formula	system	method	remark	result
hydroxylated monoclinic ZrO2(-111), with 4.5 bridging OH per nm², carrying the product of O-H* + RuCp2 → O-Ru(C5H5)* + CpH	reaction Ru(C5H5)* + H2 → RuH(C5H5)* + H* (with that H on an atom that held the fragment), 1.33 nm² cell	optB88-vdW//r²SCAN+rVV10	not checked against measurements; the precursor's own reaction is doubtful	ΔE, separated reactants → adsorbed products -0.43 eV
reaction Ru(C2H5)Cp(CO)* → Ru(C2H5)(Cp)* + CO* on Ru(10-15)	-	RPBE//rev-vdW-DF2	this method puts whole depositions too far uphill	surface reaction energy ΔE, each adsorbate in its own cell 0.01 eV
reaction Ni(dmap)2* + O* → Ni(CH3N(CH2)CH2CH(CH3)O)(dmap)* + OH* on Ni(111)	dmap: 1-dimethylamino-2-propoxide	rev-vdW-DF2	this method puts whole depositions too far uphill	surface reaction energy ΔE, each adsorbate in its own cell -0.14 eV
clean W(110)	reaction C4H11OSi* → CH3* + C3H8OSi* at a full inhibitor layer of methoxytrimethylsilane (bound by SiMe3(OMe) → SiC4H11O* + ½ H2; 2.7 per nm²), 1.48 nm² cell	rev-vdW-DF2//r²SCAN+rVV10	r2SCAN+rVV10 missed its lab check on layers' densities and losses; a product that is written as adsorbed lies loose; other bonds change too; some of the layer's molecules broke further as it was packed; the products may lie far above their lowest places	energy change of reaction, with the products still adsorbed 0.42 eV